Computed values

monoclinic Hf₃Mo₉N₁₆ (hafnium molybdenum nitride) (P2/m, monoclinic); r2SCAN; formation energy per atom -0.94 eV per atom